Calculated properties

Q: What does HSE06+D3 give for COS (carbonyl sulfide) (R3m, #160)?
A: The lattice constant a is 6.356 Å, the c is 5.885 Å, the density is 1.453 g/cc, the mean distance to the closest neighbouring atom is 1.290 Å, the shortest bond length from O to its first coordination sphere is 1.162 Å and the distance from O to its farthest first-shell neighbor is 1.162 Å.
Measurements on COS (R3m) find a = 6.21, c = 5.87 Å (F0_2, below 135 K).

Q: What does HSE03 give for SrH₂PbO₂Cl₂ (Cm, #8)?
A: The polycrystalline transverse sound velocity is 1.560 km s⁻¹ and the Debye temperature from elastic constants is 197.4 K.

Q: What does DFT-r2SCAN give for NbAg₂Au (I4/mmm, #139)?
A: The elastic tensor component C13 is 146.7 GPa, the elastic tensor component C33 is 162.0 GPa, the elastic tensor component C44 is 86.72 GPa, the ν_VRH is 0.374, the longitudinal sound speed in the polycrystalline material is 4.165 km s⁻¹ and the polycrystalline transverse sound velocity is 1.867 km s⁻¹.

Task: estimate the DFT-r2SCAN result for MgCdSSe (P3m1) (at 8 GPa).
Answer: calculated E_g^dir 2.238 eV

Task: estimate the M11-L result for RbLiCdSe₂ (I4̄m2, #119).
Answer: conduction-band effective mass 0.27 mₑ

Task: estimate the r2SCAN+rVV10 result for AgNi2AlO4 (I-42m).
Answer: largest atomic spin magnetic moment 1.586 Bohr magnetons

Q: What does DFT-PBEsol give for Nb₅Ru (P4/mmm, #123)?
A: The lowest optical phonon frequency at Γ (imaginary shown as negative) is 79.41 cm-1.

Task: estimate the DFT-HSE06 result for TiNbWAl (P4mm, #99) (at 5 GPa).
Answer: lowest optical phonon frequency at Γ (imaginary shown as negative) 153.2 cm-1